Calculated properties

Calculations on AuBi3 in P4/mmm, no. 123 (at 3 GPa) with r²SCAN+D3(BJ) yield a calculated energy gap of 0.00 eV.
With PBE, we obtain for Ba3Hf2SnO9 in P4/mmm, no. 123 a calculated energy gap of 2.59 eV.
Calculations on TiTa5Ru6 in P2/m, no. 10 (-3% biaxial strain in the (010) plane) with SCAN yield a calculated energy gap of 0.00 eV.
Calculations on a sheet of GeSe (-1% biaxial strain in its plane) with PBE yield a calculated energy gap of 2.27 eV.
Calculations on KO4I in I41/a, no. 88 (on the lattice of KO4Br) with PBE yield a calculated energy gap of 2.33 eV.
With GW (G0W0@PBE), we obtain for HfPtS4 in P3m1 (on the lattice of HfSnS4) a calculated energy gap of 2.04 eV.
Calculations on Hf2Rh in I4/mcm, no. 140 with AM05 yield a calculated energy gap of 0.00 eV. When Hf2Rh (Ti2Ni type, Fd-3m) is measured, the band gap is 0 eV (a metal, no gap).
Calculations on InScAsCl in R3m, no. 160 with GW (G0W0@PBE) yield a calculated energy gap of 2.17 eV.